With r²SCAN, we obtain for tetragonal FeRhPt6 (P4/mmm) a net moment of 0.85 μB/atom.
With HSE, we obtain for KHSiO3 (Cmce) a calculated band gap of 6.63 eV.
Calculations on tetragonal La2Pt6P3 (I4_1/amd) with r²SCAN yield an absorption of a small sphere in water (400 to 700 nm) of 15 μm²/μm³ and an absorption of a small sphere in water (700 to 1350 nm) of 6.7 μm²/μm³.
Calculations on monoclinic Ca2Ga2Si (C2/m) with r²SCAN yield a reflectance (450 nm) of 47 %, a reflectance (550 nm) of 49 %, a reflectance (633 nm) of 46 % and a reflectance (650 nm) of 46 %.